Ti3TaAl2N2 (P3m1, No. 156), neutral Ta-on-Ti antisite (site 2 of 3), supercell of 32 atoms
functional: DFT (PBEsol)
density of states N(E) averaged over approximately EF ± 0.4 eV: 0.404 states/eV per atom

YbAg2Si2 (I4/mmm, No. 139)
functional: DFT (PBEsol)
remark: doubtful: the average over energy may be far from the value at the Fermi level itself, and can even change the other way
density of states N(E) averaged over approximately EF ± 0.4 eV: 2.418 states/eV per atom